Simulation summary

A surface In atom (bonded to 5 O; 1.5 Å below the adsorbate-free surface's top heavy atom) beside the adsorbed product of the step O-InMe2* + H2O2 → O-InMe(OMe)* + H2O (earlier: InMe3 binds at O-H and loses Me as CH4) on hydroxylated (111)-oriented slab of bixbyite In₂O₃ with 3.4 bridged OH groups per nm² (adsorbed at a surface density of 0.56 × 10¹⁴ per cm²) was studied in r²SCAN+rVV10 (remark: the product may have lower forms), where its shortest In–O bond equals 2.09 Å and its distance from In to its farthest bonded O neighbor equals 2.28 Å.